Computed values

| compound | symmetry | theory | remark | bulk modulus K [GPa] |
|---|---|---|---|---|
| Cd2Si2P3Bi | C2 | PBEsol | - | 68 |
| La2Mg2Sb2N | I4/mmm | HSE06 | - | 64 |
| In2Al2AsBi3 | P-4m2 | LDA | - | 48 |
| AgLiSe | Cmme | MACE-MPA-0 (machine-learned potential) | - | 32 |
| MgPt4PdSb | P4/mmm | PET-OMat-S (machine-learned potential) | - | 159 |
| YLa3Sb2Se2 | Pm | PET-OMat-S (machine-learned potential) | - | 61 |
| CuPdSc2 | P4/mmm | HSE06 | - | 102 |
| ordered Cd0.125Zn0.875S0.625Se0.375 | P3m1 | PET-OMat-S (machine-learned potential) | - | 61 |
| Al3Ni5 | Cmmm | PET-OMAD-S (machine-learned potential) | - | 172 |
| PdMnTiHf | P4mm | PBEsol | - | 178 |
| ordered Ta0.5Nb2.5In | I4/mmm | PBEsol | - | 158 |
| ordered Ga0.5Al0.5P0.5Sb0.5 | P2221 | PET-MAD-S 1.6 (machine-learned potential) | - | 62 |
| SnRh3CaGe | P-6m2 | PET-OMat-S (machine-learned potential) | - | 117 |
| Pb2RuSrO6 | R-3 | PBEsol | - | 89 |
| LiRbCsSb | P21/m | SevenNet-0+D3(BJ) (machine-learned potential) | doubtful: it relaxed to a cell whose proportions differ from the given one's by over 8% | 11 |
| AgYOSe | R-3m | PBEsol | - | 100 |
| Sc2La2Si2N | I4/mmm | PBEsol | - | 85 |
| ordered In0.6Al0.4P0.8As0.2 | R3m | GFN1-xTB (tight binding) | - | 67 |
| Lu2Ba3O7 | I4/mmm | PBEsol | - | 104 |
| HgP2 | P63/mmc | r²SCAN+D3(BJ) | - | 33 |
| MgCaS2O8 | P-3m1 | MACE-MPA-0 (machine-learned potential) | - | 69 |
| Hg3LiPd2Y6 | I4mm | MACE-MPA-0 (machine-learned potential) | - | 63 |
| Hg2SrO3 | Immm | MACE-MPA-0 (machine-learned potential) | - | 86 |
| ZnCuCa2 | R3m | r²SCAN+D3(BJ) | - | 31 |